DFT results

Task: estimate the DFT (PBEsol) result for NiBaF6 [R-3m, no. 166].
Answer: volume 13.3 Å³/atom

Task: estimate the DFT (PBEsol) result for PtNaO6I [P312, no. 149].
Answer: static dielectric constant 8.0

Q: What does r2SCAN meta-GGA give for ordered Mg0.5Cd0.5O [R3m, no. 160] (at a pressure of 4 GPa)?
A: The volume is 13.5 Å³/atom.

Task: estimate the DFT (PBEsol) result for ordered K0.5Na0.5BaBr3 [R3, no. 146] (remark: without LO-TO splitting).
Answer: highest zone-center phonon frequency 135 cm-1

Q: What does HSE12 give for Ir2Ru [P-3m1, no. 164]?
A: The calculated band gap is 0.00 eV.

Task: estimate the HSE06 hybrid DFT result for Al3BP4 [R3m, no. 160].
Answer: calculated band gap 1.85 eV

Task: estimate the DFT (PBEsol) result for Zr2PbBa3O9 [P-3m1, no. 164].
Answer: lowest optical phonon at the zone centre (negative if imaginary) 30.34 cm⁻¹, mean electronic relative permittivity 5.091, long-wavelength refractive index (mean over directions) 2.256 and birefringence (extraordinary less ordinary index) -0.003

Q: What does DFT (PBEsol) give for BaTiF6 [R-3m] (+2.4% uniaxial strain along [11-20], other dimensions held) (remark: without LO-TO splitting)?
A: The highest zone-center phonon frequency is 598 cm-1.